bare GaAs(110) surface, neutral Se atom on As's site, 1.35 nm² cell
functional: HSE06-D3(BJ)//r2SCAN+rVV10
remark: r2SCAN+rVV10 missed its lab check; its electronic state is in doubt; may include the trapping of the dopant's carrier
segregation energy from the sixth atomic layer to the top atomic layer (negative if favourable): -0.99 eV
segregation energy from the sixth atomic layer to the second atomic layer (negative if favourable): -0.41 eV
segregation energy from the sixth atomic layer to the third atomic layer (negative if favourable): -0.31 eV
segregation energy from the sixth atomic layer to the fourth atomic layer (negative if favourable): -0.23 eV

clean AlAs(110), neutral Sb atom on As's site, 1.36 nm² cell
functional: ωB97M-V//r2SCAN+rVV10
remark: r2SCAN+rVV10 missed its lab check
segregation energy from the sixth atomic layer to the top atomic layer (negative if favourable): -0.40 eV
segregation energy from the sixth atomic layer to the second atomic layer (negative if favourable): -0.05 eV
segregation energy from the sixth atomic layer to the third atomic layer (negative if favourable): -0.10 eV
segregation energy from the sixth atomic layer to the fourth atomic layer (negative if favourable): -0.01 eV

clean InAs(110), neutral B atom on In's site, 1.57 nm² cell
functional: RPBE//r2SCAN+rVV10
remark: r2SCAN+rVV10 missed its lab check
segregation energy from the sixth atomic layer to the top atomic layer (negative if favourable): -0.28 eV
segregation energy from the sixth atomic layer to the second atomic layer (negative if favourable): -0.22 eV
segregation energy from the sixth atomic layer to the third atomic layer (negative if favourable): -0.12 eV
segregation energy from the sixth atomic layer to the fourth atomic layer (negative if favourable): -0.03 eV

bare GaSb(110) surface, neutral Si atom on Sb's site, 1.58 nm² cell
functional: HSE06-D3(BJ)//r2SCAN+rVV10
remark: r2SCAN+rVV10 missed its lab check; its electronic state is in doubt
segregation energy from the sixth atomic layer to the top atomic layer (negative if favourable): 0.17 eV
segregation energy from the sixth atomic layer to the second atomic layer (negative if favourable): -0.03 eV
segregation energy from the sixth atomic layer to the third atomic layer (negative if favourable): 0.04 eV
segregation energy from the sixth atomic layer to the fourth atomic layer (negative if favourable): -0.03 eV

bare InSb(110) surface, neutral Si atom on In's site, 1.80 nm² cell
functional: rev-vdW-DF2//r2SCAN+rVV10
remark: r2SCAN+rVV10 missed its lab check
segregation energy from the sixth atomic layer to the top atomic layer (negative if favourable): -0.23 eV
segregation energy from the sixth atomic layer to the second atomic layer (negative if favourable): -0.12 eV
segregation energy from the sixth atomic layer to the third atomic layer (negative if favourable): -0.11 eV
segregation energy from the sixth atomic layer to the fourth atomic layer (negative if favourable): 0.00 eV

clean InAs(110), neutral S atom on As's site, 1.57 nm² cell
functional: rev-vdW-DF2//r2SCAN+rVV10
remark: r2SCAN+rVV10 missed its lab check; may include the trapping of the dopant's carrier
segregation energy from the sixth atomic layer to the top atomic layer (negative if favourable): -0.32 eV
segregation energy from the sixth atomic layer to the second atomic layer (negative if favourable): -0.04 eV
segregation energy from the sixth atomic layer to the third atomic layer (negative if favourable): 0.01 eV
segregation energy from the sixth atomic layer to the fourth atomic layer (negative if favourable): -0.01 eV

bare GaSb(110) surface, neutral Mg atom on Ga's site, 1.58 nm² cell
functional: r2SCAN+rVV10
remark: this method missed its lab check
segregation energy from the sixth atomic layer to the top atomic layer (negative if favourable): -0.17 eV
segregation energy from the sixth atomic layer to the second atomic layer (negative if favourable): -0.22 eV
segregation energy from the sixth atomic layer to the third atomic layer (negative if favourable): -0.01 eV
segregation energy from the sixth atomic layer to the fourth atomic layer (negative if favourable): -0.02 eV